LiGeTe2 (P-1), temperature: 300, mass of: Li, mass: 23.0 / Boltzmann equation in PET-MAD, on a structure that the potential relaxed and DFT didn't, with Li's mass set to 23 / average phonon linewidth-to-frequency ratio at 300 K from the Boltzmann transport equation using a machine-learned potential with the mass of one element altered: 15.32 %
vacancy-ordered double perovskite Rb2SnCl6 (Fm-3m), temperature: 300, mass of: Rb, mass: 132.9 / Boltzmann equation in PET-MAD, on a structure that the potential relaxed and DFT didn't, with Rb's mass set to 132.9 / average phonon linewidth-to-frequency ratio at 300 K from the Boltzmann transport equation using a machine-learned potential with the mass of one element altered: 12.54 %
Sr₃ScCrO₆ (R3̄c), temperature: 300, mass of: Cr, mass: 69.7 / Boltzmann equation in PET-OMat, on a structure that the potential relaxed and DFT didn't, with Cr's mass set to 69.7 / average phonon linewidth-to-frequency ratio at 300 K from the Boltzmann transport equation using a machine-learned potential with the mass of one element altered: 1.84 % / wave-like tunneling fraction of κ_L at 300 K from the Boltzmann transport equation with a machine learning potential and one element's atomic mass altered: 10.28 % / Γ_4ph/Γ_total of heat-carrying modes (300 K, MLIP-based BTE, modified mass for one element): 7.1 % / phonon mean free path at 50% cumulative lattice thermal conductivity at 300 K (BTE, machine-learning potential, one element's mass changed): 15.2 nm